standard-density a-SiO2 network prepared by the bond-switch technique, one Ne atom, energetically preferred site in one glass model, centered 3.09 Å from the nearest atom of the unperturbed network, closest approach Ne–O at 3.09 Å, guest at rest; r2SCAN+rVV10 (remark: the glass is a bond-switching model); highest harmonic frequency of the guest (host atoms fixed): 60 1/cm; 2nd highest harmonic frequency from the guest-only partial Hessian: 40 1/cm